{"compound": "SnGeSSe3", "system": "2D form", "method": "PET-MAD-S 1.6 (machine-learned potential)", "mixing energy relative to isostructural Sn2SSe3 and Ge2SSe3 sheets [meV atom⁻¹]": 19.58}